DFT results

- (0001) face of wurtzite-structure ZnO after hydroxylation, carrying 5.6 OH bridges per nm², Sn atom (in C4H13N2OSn; bonded to 2 N and O, and to 2 O of the surface) of the adsorbed product of the step O-Sn(NMe2)3* + H2O → O-Sn(NMe2)2(OH)* + HNMe2 (earlier: Sn(NMe2)4 binds at O-H and loses NMe2 as HNMe2), coverage 0.92 per nm²: PBEsol ΔSCF on r2SCAN+rVV10 geometries (remark: not checked against measurements; the slab has an unscreened polarization field; the product may have lower forms) Sn 3d5/2 CLS relative to Sn with 4 N neighbors in gaseous Sn(N(CH3)2)4 -2.18 eV